Calculated properties

According to MACE-MPA-0 (machine-learned potential), CdZnGeO<sub>4</sub> in No. 74 (biaxially strained by +1% in the (010) plane) has a strain-induced change in total energy of 1.743 meV atom⁻¹ and a mean in-plane stress σ<sub>∥</sub> (positive = tensile) of 2.297 GPa.